Simulation summary

Formula	Space group	Case	Functional	Result
titanium dioxide	-	thin film exposing the (001) face, with a thickness of about 9 Å	r²SCAN	calculated band gap 3.03 eV
MgAl₂TiO₆	P3̄m1	neutral magnesium monovacancy, calculated in a cell of 40 atoms	r²SCAN	mean outward shift of the defect site's first shell of neighbours 0.164 Å; largest shift of a host atom 0.166 Å
ZrVCoSi₂	I4̄m2	-	PET-OMat-S (machine-learned potential)	bulk modulus 159 GPa
rucklidgeite (PbBi₂Te₄)	-	freestanding sheet, layer count 2	r2SCAN+rVV10	calculated smallest direct gap 0.802 eV